Calculated properties

formula & symmetry & case & method & remark & WF [eV] & experiment \\
\hline
NbHfN$_2$ & Pbcm, No. 57 & (100) surface, thickness t = 12.2 Å & DFT (PBEsol) & - & 3.98 & - \\
ZnTiZr$_4$ & P4/mmm, No. 123 & (110) surface, thickness t = 6.5 Å & SG4 & - & 3.82 & - \\
NbW & Cmmm & (010) surface, 4.5 Å film & r2SCAN meta-GGA & - & 4.61 & - \\
TiNb2Mo3 & Cmm2 & (010) surface, 4.5 Å film & HSE06 hybrid DFT & - & 4.60 & - \\
AlZn$_4$Pt$_2$Si & P$\bar{6}$m2, No. 187 & (11$\bar{2}$0) surface, thickness t = 8.4 Å & DFT (PBEsol) & - & 4.70 & - \\
Pd$_4$As & P$\bar{4}$2$_1$c, No. 114 & (001) surface, thickness t = 8.5 Å & HSEsol & - & 4.76 & - \\
SnFrAs & P6$_3$mc, No. 186 & (10$\bar{1}$0) surface, thickness t = 11.0 Å & BEEF-vdW & doubtful & 2.96 & - \\
PtSnHfS$_6$ & - & Sb-for-Pt substitution in a sheet, 1 of 4 replaced & WC & doubtful & 5.80 & - \\
Sr3ZnIn & Cmcm & (001) surface, 8.5 Å film & r2SCAN+D3(BJ)-ATM+SOC & - & 2.93 & - \\
RhSb$_3$S$_8$ & R$\bar{3}$m, No. 166 & ultrathin sheet, 2 monolayers & r2SCAN+D3(BJ) & - & 5.22 & - \\
Pt$_5$Ta & - & thin film exposing the (110) face, t$_{film}$ ≈ 14 Å, surface ∥ parent {311}_cubic & HSE06 hybrid DFT & - & 5.34 & - \\
CuCsF$_3$ & P4/mbm, No. 127 & (100) surface, thickness t = 12.9 Å & PBEsol+D3 & doubtful & 5.61 & - \\
Cr$_2$W$_6$V$_3$ & - & thin film exposing the (110) face, ca. 8 Å thick, in the ordered crystal's own setting, outermost Cr sites occupied by Mn & DFT (PBEsol) & - & 4.63 & - \\
Rh$_6$Ti$_2$B & Fm$\bar{3}$m, No. 225 & (111) surface, thickness t = 13.5 Å & DFT (PBEsol) & - & 5.30 & - \\
GaNi$_3$Pt$_4$ & I4/mmm, No. 139 & (100) surface, thickness t = 5.8 Å & HSE12s & doubtful: the cells may be in different spin or electronic states, so their differences needn't come from the stated change & 4.73 & - \\
InZnZr$_2$ & I4/mmm, No. 139 & (100) surface, thickness t = 6.5 Å & r2SCAN+SOC & - & 3.76 & - \\
SnWNbS$_6$ & - & Se-for-S substitution (next to 2 Nb and 1 W) in a sheet, 1 of 30 replaced & DFT (PBEsol) & - & 5.81 & - \\
SnGeSe4 & - & Sb substituting for Sn in a sheet, 16.7% Sb & DFT (PBEsol) & - & 5.42 & - \\
Se & Cmcm, No. 63 & (001) surface, thickness t = 11.3 Å & HSEsol & - & 4.89 & Se (grey, P3121): work function = 5.9 eV \\
MoNb & Pm$\bar{3}$m, No. 221 & (110) surface, thickness t = 9.0 Å & r2SCAN meta-GGA & - & 4.46 & - \\
Pd$_2$BaGe & R$\bar{3}$m, No. 166 & (10$\bar{1}$0) surface, thickness t = 12.6 Å & DFT (PBEsol) & - & 3.42 & - \\
NiSbTe & P2$_1$3, No. 198 & (001) surface, thickness t = 12.5 Å & DFT (PBEsol) & - & 4.55 & - \\
TaNi2P2 & P-3m1 & (10-11) surface, 13.8 Å film & DFT (PBEsol) & - & 4.63 & - \\
TiZr$_3$Se$_2$Te$_6$ & P2/m, No. 10 & ultrathin sheet, 2 monolayers & MVS & - & 5.24 & - \\